KSrGeNbO₆ (No. 216) was studied in DD-r2SCANH with spin-orbit coupling, where its excess of the least direct gap over the band gap by DD-r2SCANH equals 0.00 eV.
Within r2SCAN+D4, Hf₂AsSe₂ (No. 166) is found to have a net magnetic moment of 0.0 μB per atom.
Within HSE06+D3, orthorhombic SiS₂ is found to have a net magnetic moment of 0.0 μB per atom.
Within r2SCAN+rVV10, AgMg₂InSe₄ (No. 8) is found to have a net magnetic moment of 0.0 μB per atom.
ordered BaTa₀.₅Nb₀.₅O₃ (No. 225) was studied in DFT-r2SCAN, where its bulk modulus equals 164 GPa.
Nd₃NiGa₁₀ (No. 47) was studied in DFT-r2SCAN, where its volume equals 20 Å³ per atom.
Al₆WO₁₂ (No. 148) was studied in DFT-HSE06, where its calculated band gap equals 4.0 eV.
Within DFT-r2SCAN, BeMnO₃ (No. 167) is found to have a bulk modulus of 245 GPa.
zircon-type NbBO₄ was studied in PBEsol, Reuss's bound at 300 K, where its Reuss bulk modulus at 300 K by PBEsol equals 258.2 GPa.
Within r2SCAN+rVV10, BiZnAlSe₄ (101) (No. 126) is found to have a surface energy of 0.4 J/m².
ScNiZn (001) (No. 63) (no spin) was studied in DFT-r2SCAN, where its surface energy equals 1.7 J/m².
Cu₃GeO₄ (No. 12) was studied in DFT-HSE06, where its calculated band gap equals 2.2 eV.
TiV₂O₇ (No. 5) was studied in r2SCAN+U, where its calculated band gap equals 1.1 eV.
Within DFT-r2SCAN, ZrN (No. 194) (spin-orbit: if heavy) is found to have a phonon-limited resistivity at 300 K along the best direction in r2SCAN, with any correction for spin-orbit coupling of 24.50 μΩ cm, a ratio of the highest to the lowest resistivity by direction in r2SCAN, with any correction for spin-orbit coupling of 3.61, a phonon-limited resistivity at 77 K by Ziman's formula in r2SCAN, with any correction for spin-orbit coupling of 4.43 μΩ cm, a rise of the phonon-limited resistivity with temperature at 300 K in r2SCAN, with any correction for spin-orbit coupling of 0.427 % per K, a Drude lifetime of the electrons at 300 K in r2SCAN, with any correction for spin-orbit coupling of 4.8 fs and a plasma energy in r2SCAN, with any correction for spin-orbit coupling of 4.66 eV.
(SF₃)(BF₄) (No. 146) was studied in HSE06+D3, where its calculated least direct gap equals 7.98 eV, its density equals 1.76 g/cm³ and its energy above competing phases equals 16 meV/atom.
Within r2SCAN+rVV10, LiCu₂ZnTe₄ (No. 121) is found to have a least plasma energy over polarisations of 3.46 eV, a ratio of the second-greatest to the greatest of the three principal plasma energies of 1, a share of sunlight that a flat surface absorbs of 47 %, a transmittance of daylight through a film 10 nm thick of 81 %, a plasmonic quality −ε1/ε2 at 633 nm of 0.65 and a reflectance at 633 nm of 40 %.